Computed values

Q: What does GGA-PBEsol give for TaMo₄ [#87] (+1.2% biaxial strain in the (001) plane)?
A: The density of states within about 0.2 eV of the Fermi level is 0.495 states/eV per atom, the energy relative to the unstrained cell is 7.436 meV/atom and the mean in-plane stress, positive in tension is 6.080 GPa.